Calculated properties

| Formula | Symmetry | Case | Method | Remark | Result | experimental value |
|---|---|---|---|---|---|---|
| CrNiP | #189 | - | PBEsol | - | density of states within about 0.2 eV of the Fermi level 0.810 states/eV per atom; spin polarisation near the Fermi level -10.49 %; largest spin moment on one atom 1.010 μB | - |
| Ca2Rh3Li | R-3m | - | PET-OMat-S (machine-learned potential) | - | shear modulus (Hill average) 30.08 GPa; Young's modulus (Hill average) 80.44 GPa; elastic constant C11 151.7 GPa; elastic constant C12 92.74 GPa; elastic constant C13 36.05 GPa; elastic constant C33 126.3 GPa | - |
| MoCuAl2 | #123 | - | HSE06 | doubtful: it includes the strain energy of another functional's geometry | energy of formation -0.3 eV/atom | - |
| Ba3Al2MoO9 | #164 | pressure: 4 GPa | B3LYP+SOC | - | calculated band gap 3.5 eV | - |
| Sb2SO6 | #15 | (010) in-plane biaxial strain of -2.25% | r2SCAN | - | lowest optical phonon at the zone centre (negative if imaginary) 50.81 cm⁻¹; mean electronic relative permittivity 3.990; long-wavelength refractive index (mean over directions) 1.998 | - |
| ScTiB4 | #191 | superlattice, 2/2 stacking | r2SCAN | - | density 4.074 g/cm³; mean distance to the nearest neighbour 2.000 Å; lattice constant a 3.076 Å; lattice constant c 13.53 Å; mean distance from Ti to its 12 nearest neighbours 2.391 Å; mean distance from Sc to its 12 nearest neighbours 2.516 Å | - |
| BaCaBeSb2 | #36 | - | r2SCAN | - | density 4.737 g/cm³; mean distance to the nearest neighbour 2.914 Å; lattice constant a 4.555 Å; lattice constant b 17.98 Å; lattice constant c 7.361 Å; mean distance from the Be site to its 4 nearest neighbours 2.680 Å | - |
| HfVF6 | #225 | lattice parameters set to HfNbF6 values | r2SCAN | - | mean distance to the nearest neighbour 2.037 Å; mean distance from the V site to its 6 nearest neighbours 2.131 Å | - |
| Ga2Te3 | #44 | - | B3PW91 | - | calculated band gap 1.3 eV | Ga2Te3 (sphalerite, F-43m): band gap = 1.35 eV (298 K) |
| Pd2AuAl | #123 | - | PBEsol | - | energy of formation -0.6 eV/atom | - |
| Ba2ScAsO6 | #225 | - | SOGGA | - | volume 13 Å³/atom | - |
| ZrWSi | #62 | - | PET-OMat-S (machine-learned potential) | without LO-TO splitting | top optical phonon 383 cm-1 | - |
| TiV4W | #216 | (001) in-plane biaxial strain of +1% | r2SCAN | - | volume 14 Å³/atom | - |
| Ga2AlN2P | #156 | - | WC | doubtful: it includes the strain energy of another functional's geometry | energy of formation -0.5 eV/atom | - |
| Ni4N | Pm-3m | -2.4% biaxial strain in the (001) plane | PBEsol | - | volume 10 Å³/atom | - |
| SrZnSi | #194 | - | PBEsol | - | energy of formation -0.5 eV/atom | - |